{"formula": "Zr2NbIr", "sg": "Ama2", "xc": "r2SCAN+D3(BJ)-ATM", "cell volume per atom [Å³ per atom]": 18.6}
{"formula": "SrNa2SiSSe3", "sg": "Cm", "xc": "MACE-MPA-0 (machine-learned potential)", "cell volume per atom [Å³ per atom]": 24.9}